DFT results

1. Pt₂Si(112)/CaO(100) interface, lattice match 2: r2SCAN+rVV10 shortest interatomic distance across the interface 1.77 Å, interface dipole 3.29 eV
2. BiOCl(001)/MgB₇(010) interface: r2SCAN+rVV10 W_sep 0.684 J m⁻², shortest interatomic distance across the interface 1.94 Å, interface dipole 1.14 eV
3. Na₂S(110)/CdTe(110) heterostructure: r2SCAN+rVV10 with HSE06 band edges ΔEv (Na₂S relative to CdTe) -1.69 eV, ΔEc (Na₂S relative to CdTe) 0.600 eV
4. Co₂AlSi₂(011̄1)/MgO(100) interface: r2SCAN+rVV10 shortest interatomic distance across the interface 1.84 Å, interface dipole 2.47 eV